Simulation summary

O-site F dopant in amorphous InGaZnO (In/Ga/Zn = 1/1/2), original O-site coordination: 1 Ga + 2 Zn at 1.82, 1.96 and 1.97 Å, respectively by DD-PBE0 (remark: a learned potential made the glass; not checked against measurements; one site in one model) -> reaction energy for filling the oxygen vacancy with ½F2 (charge state 0 → +1, Fermi level at the CBM, negative if favorable) -4.04 eV, reaction energy for filling the oxygen vacancy with ½F2 (charge state +2 → +1, Fermi level at the CBM, negative if favorable) -5.09 eV
clean Mo(110), HfCl4 adsorbed on a full inhibitor layer of butanethiol (bound by BuSH → C4H9S* + ½ H2; 5.9 per nm²), less one molecule per cell,, in-plane cell area 1.54 nm² by optB88-vdW//r2SCAN+rVV10 (remark: not checked against measurements; it binds more strongly between the inhibitors; the adsorbed precursor has a lower state, perhaps behind a barrier) -> molecular adsorption energy (negative if bound) -0.60 eV
SiH2Br* → SiHBr* + H* on the Si-terminated tetragonal WSi2(112) surface by rev-vdW-DF2 (remark: the surface itself rearranges) -> Si-H bond length in the transition state (breaking bond) 1.61 angstrom, magnitude of the imaginary vibrational wavenumber at the saddle point, slab kept rigid 60 1/cm, q_Bader(ads) at the TS -0.21 e, ZPE correction to E_a,fwd -0.06 eV
β-phase Ga2O3(-201) with an amorphous SiO2 overlayer, Si atom (bonded to 4 O at 1.60 to 1.63 Å; 6.0 Å into the amorphous SiO2 from the interface) in a stack by r2SCAN ΔSCF on HSE06 geometries (remark: atoms' shifts narrowly missed their lab check; one small model of the interface; the frozen core made Si's shifts 12% too large in test molecules) -> silicon 2p binding energy minus its average over the interior of the amorphous SiO2 layer -0.12 eV
gaseous In(NH2), name: amidoindium by binary-encounter-Bethe (BEB) theory on Hartree-Fock orbitals with an ωB97M-V threshold (remark: not checked against measurements) -> ionization rate constant K_iz for Maxwellian electrons at T_e = 2 eV 4.9e-16 m³/s, ionization rate constant K_iz for Maxwellian electrons at T_e = 3 eV 2.9e-15 m³/s, ionization rate constant K_iz for Maxwellian electrons at T_e = 5 eV 1.4e-14 m³/s, ionization rate constant K_iz for Maxwellian electrons at T_e = 10 eV 5.9e-14 m³/s
protonolysis reaction InF3(g) + HI(g) → InF2I(g) + HF(g) by PBE0-D3(BJ)//ωB97X-D3(BJ) -> enthalpy of reaction at 298 K -101.5 kJ mol⁻¹
gaseous Ti(NMe2)2(OH), name: bis(dimethylamido)(hydroxo)titanium by ωB97M-V//ωB97X-D3(BJ) (remark: not checked against measurements; a ground state's spin is unsure; spin-contaminated) -> adiabatic electron affinity E_ea 0.01 eV, vertical detachment energy (VDE) of the anion 0.29 eV
non-crystalline InGaZnO4 formed by cooling at 3 kelvin per picosecond, In atom (bonded to 6 O; 3.90 Å from the defect) (the higher in shift of 2 such) at an O vacancy holding one H (charge -1; as H on metal; the missing O was bonded to 1 In, 1 Ga and 1 Zn; nearest metals In at 1.7 Å, Ga at 1.8 Å, Zn at 2.1 Å, Zn at 2.8 Å and Ga at 3.1 Å) by DFT (r2SCAN) (remark: not checked against measurements; a learned potential made the glass; metals trap two of the electrons, and in HSE06 such forms are almost never as stable as charge +1; without the cell's charged background, about 0.2 eV higher per unit of positive charge; with the core hole its sign may differ) -> In 1s BE shift (initial state only) vs. mean In BE of the defect-free film -0.05 eV, initial-state In 1s core-level binding energy shift relative to the same atom in the defect-free structure -0.13 eV
interstitial hydrogen near the interface between amorphous HfO2 and the underlying amorphous SiO2, d = 2.3 Å from interface 2 into a-SiO2, bonding: 1 O (q = +1), 1 Si (q = -1) by hybrid DFT (HSE06) (remark: one site in one model; a metastable level; includes a wider rearrangement of the stack; the H stays a proton, with its electrons on the stack's own atoms; its depth differs with its charge; this method missed its lab check) -> E_t − E_v (+1/0), a-HfO2 5.13 eV, thermodynamic transition level (+1/0), energy below the conduction band minimum of amorphous HfO2 0.43 eV, E_t − E_v (+1/0), a-SiO2 5.62 eV, thermodynamic transition level (+1/0), energy below the conduction band minimum of amorphous SiO2 1.85 eV
gaseous pentakis(dimethylamido)tantalum (Ta(NMe2)5), N atom (bonded to 2 C and Ta; N-C 1.45 Å, N-Ta 1.98 Å), isolated gas-phase molecule by r2SCAN ΔSCF on r2SCAN+rVV10 geometries (remark: its lab check passed, but lacked some of these elements) -> N 1s XPS binding energy on the vacuum scale with single-line experimental calibration 403.32 eV, XPS chemical shift of N 1s vs. N bonded to 3 H in NH3(g) -2.20 eV, initial-state term of ΔE_B(N 1s) relative to N attached to 3 H in NH3 gas 0.24 eV, final-state contribution to the N 1s core-level shift relative to N bonded to 3 H in gas-phase NH3 -2.44 eV
aqueous conversion of [Al(C4H5O6)(H2O)4]²⁺ (octahedral, singlet, ligand bound by 1 alcohol OH and 1 carboxyl O, protonated at alcohol O, carboxyl O and coordinated alcohol O) to [Al(C4H5O6)(H2O)5]²⁺ (octahedral, singlet, ligand bound by 1 carboxyl O, protonated at alcohol O ×2 and carboxyl O), balanced by liquid water; ligand, in any protonation state: L-tartrate by r2SCAN-D4/SMD//B3LYP-D4 with no outer waters (remark: not checked against measurements) -> standard Gibbs energy change (ΔG°, 25 °C) -6.1 kJ mol⁻¹
sphalerite-type AlN with Mg and Zr occupying 25% and 25% of the cation sublattice, respectively, stress-free, Al24Mg12Zr12N48 SQS supercell, one configuration by DFT (LDA) (remark: not checked against measurements) -> energy relative to the wurtzite-type (B4) structure 101.7 meV per formula unit